Ti-Nb-Al compound Ti2NbAl9 (#12), Ge_Al defect (site 2 of 5), 1 out of 27 | SCAN (remark: doubtful: it includes the strain energy of another functional's geometry) | substitution energy: -0.09 eV
Sr3NBi (#194), (11-20) slab, 7.2 Å thick film | HISS+SOC | work function φ: 2.56 eV
Ir2Ni4In2C (iridium nickel indium carbide) (#123), V_C^0 defect, 36-atom supercell, referenced to the pure elements | DFT-r2SCAN | formation enthalpy: 0.58 eV
Sc5AsSe5 (#12) | DFT-r2SCAN | closest atom–atom distance: 2.655 angstrom